Crystal  System  Method  Remark  Energy of the transition state with respect to the separated reactants [eV]  Barrier height measured from the adsorbed state [eV]  Inhibitor-induced shift in transition-state energy (inhibited minus uninhibited surface, each at its best site) [eV]  ΔEr for forming the adsorbed products from the non-interacting reactants [eV]  ΔEr for non-interacting reactants going to non-interacting products [eV]
non-crystalline SiO2 with 4.1 surface OH groups per square nanometer  reaction O-H* + MoCl5 → O-MoCl4* + HCl at a full inhibitor layer of CF3COOH (bound by CF3COOH + OH* → C2O2F3* + H2O; 3.4 per nm²), less one molecule per cell,, 1.45 nm² supercell  HSE06-D3(BJ)//r²SCAN+rVV10  not checked against measurements; one patch of a glass that a learned potential made; the slab has a lower form  0.40  1.18  0.91  0.03  -0.18
a-Si3N4 slab terminated by NH2 (4.3 nm⁻²) and NH (4.3 nm⁻²)  reaction Mo(CO)6 → Mo(CO)5* + CO at a full inhibitor layer of HCOOH (bound by HCOOH + NH2* → CHO2* + NH3; 4.3 per nm²), less one molecule per cell,, 1.16 nm² supercell  ωB97M-V//r²SCAN+rVV10  not checked against measurements; its edge-sharing tetrahedra may be unusually reactive; one patch of a glass that a learned potential made; the slab has a lower form  0.65  1.37  0.08  -0.14  0.13